## 3C-SiC, substitutional B impurity at the C site adjacent to a substitutional N impurity at the C site (B(C)–N(C)), 3C polytype, charge +1, spin 1/2, about Cs symmetry, nucleus: B with 4 Si at 1.91 to 1.98 Å, part of the defect and with the most spin
r²SCAN on HSE06 geometries results
remark: in a test radical the isotropic part was over 25% off the all-electron value
isotropic component of the boron-11 hyperfine interaction: 27.8 MHz
A_dip(¹¹B) (A∥ = A_iso + 2A_dip): 20.8 MHz

## HfSiO4 (I4_1/amd, tetragonal), substitutional B impurity at the Si site adjacent to interstitial H (B(Si)–H(i)), charge -1, spin 1/2, about C1 symmetry, nucleus: B with 3 O at 1.44 to 1.48 Å, part of the defect and with the most spin
HSE06 hybrid DFT results
remark: this charge is never the stable one; in a test radical the isotropic part was over 25% off the all-electron value
isotropic component of the boron-11 hyperfine interaction: 222 MHz
A_dip(¹¹B) (A∥ = A_iso + 2A_dip): 29.2 MHz

## h-BN (P6_3/mmc, hexagonal), substitutional Al impurity at the B site adjacent to a substitutional Be impurity at the B site (Al(B)–Be(B)), at the measured lattice, charge 0, spin 1/2, about C1 symmetry, nucleus: B with 3 N at 1.41 to 1.44 Å, 1.41 Å from the atom with the most spin
DD-PBE0 on HSE06 geometries results
isotropic component of the boron-11 hyperfine interaction: -24.5 MHz
A_dip(¹¹B) (A∥ = A_iso + 2A_dip): 3.56 MHz
¹¹B quadrupolar coupling constant C_Q: 3.86 MHz
spin density integrated over the atom's Voronoi cell: -0.001 electrons